Relaxed structures from a DFT study of the aqueous half-reaction [GeF2(OH)2(H2O)2] + 2 e⁻ ⇌ [GeOF2]²⁻ + 3 H2O

They can include metastable forms and fragments. Learned potentials proposed many of the starting structures.

A dissolved species (2 F, 1 Ge and 1 O atoms, charge -2, singlet), relaxed in B3LYP-D4 in a continuum of water:
4
pbc="F F F"
Ge 0.701 -0.206 0.146
F 0.097 1.646 -0.136
F -0.845 -0.526 1.321
O 0.048 -0.914 -1.331

A dissolved species with 12 outer waters (2 F, 1 Ge, 24 H and 13 O atoms, charge -2, singlet), relaxed in B3LYP-D4 in a continuum of water:
40
pbc="F F F"
Ge -2.261 0.849 0.564
F -1.876 -0.625 1.779
F -1.331 2.096 1.817
O -0.873 0.593 -0.522
O 1.062 -3.398 0.72
H 1.458 -2.792 0.049
H 0.835 -2.817 1.489
O -0.722 -1.511 -2.064
H -0.838 -0.724 -1.431
H -1.065 -2.295 -1.582
O 1.929 2.428 -2.578
H 2.037 3.379 -2.424
H 0.952 2.3 -2.722
O -2.782 3.4 3.663
H -3.557 3.742 3.193
H -2.267 2.921 2.973
O 0.25 -1.856 2.824
H 0.864 -1.169 3.175
H -0.514 -1.358 2.449
O 1.953 -1.701 -1.308
H 1.052 -1.697 -1.709
H 2.003 -0.804 -0.898
O -0.731 1.942 -2.787
H -0.838 1.46 -1.905
H -0.919 1.25 -3.456
O 1.93 0.112 3.844
H 1.748 0.878 3.236
H 2.863 -0.105 3.699
O -1.259 -0.341 -4.435
H -2.201 -0.41 -4.649
H -1.142 -0.877 -3.608
O -1.395 -3.696 -0.444
H -0.506 -3.669 -0.001
H -1.433 -4.56 -0.88
O 1.347 2.135 2.134
H 1.593 1.722 1.267
H 0.364 2.165 2.086
O 1.689 0.848 -0.248
H 1.907 1.442 -0.999
H 0.673 0.744 -0.313
